Computed values

Ru3Si (space group P21/m) by r²SCAN → density 10.58 g/cm³, energy above competing phases 33 meV/atom, cohesive energy 6.19 eV/atom
As2Te3 (space group P63) by r2SCAN+D4 → density 5.10 g/cm³, energy above competing phases 61 meV/atom [measured: As2Te3 (monoclinic, C2/m): density 6.25 g/cm³]
InSbO₄ (indium antimonate) (space group I4₁md, no. 109), NM calculation by r²SCAN → density 6.78 g/cm³, cohesive energy 4.40 eV/atom [measured: InSbO4 (monoclinic): density 6.89 g/cm³]
zinc iron gallium oxide (ZnFe₄GaO₈) (space group R3m, no. 160) by r2SCAN+U → density 5.40 g/cm³, energy above competing phases 35 meV/atom
La-Ag-In compound LaAg₅In₂ (space group P2₁/m, no. 11) by r²SCAN → density 8.99 g/cm³, energy above competing phases 35 meV/atom, cohesive energy 3.11 eV/atom, states at Fermi level 0.31 per eV per atom
PdGe (palladium monogermanide) (space group P2₁3, no. 198) by r²SCAN → density 9.46 g/cm³, cohesive energy 4.25 eV/atom, states at Fermi level 0.249 per eV per atom
Ni₃SiH (space group Pm3̄m, no. 221) by r²SCAN → density 7.72 g/cm³, energy above competing phases 46 meV/atom, cohesive energy 4.50 eV/atom, states at Fermi level 0.72 per eV per atom
Y-Cu compound YCu₂ (space group Imma, no. 74), NM calculation by r²SCAN → density 6.77 g/cm³, cohesive energy 4.22 eV/atom, states at Fermi level 0.601 per eV per atom
magnesium ruthenium antimonide (MgRu₃Sb₃) (space group P4̄, no. 81) by r2SCAN+rVV10 → density 8.62 g/cm³, energy above competing phases 204 meV/atom, cohesive energy 4.40 eV/atom, states at Fermi level 0.44 per eV per atom
ruthenium iridium oxide (RuIrO₅) (space group Pmn2₁, no. 31) by r2SCAN+rVV10 → density 7.87 g/cm³, cohesive energy 5.01 eV/atom, states at Fermi level 0.304 per eV per atom
strontium zinc sulfide (SrZnS₂) (space group Pnma, no. 62) by r²SCAN → density 3.96 g/cm³, energy above competing phases 67 meV/atom, cohesive energy 3.95 eV/atom
Bi₂GeSe₅ (space group C2/c, no. 15) by r2SCAN+rVV10 → density 6.36 g/cm³, energy above competing phases 79 meV/atom, cohesive energy 3.14 eV/atom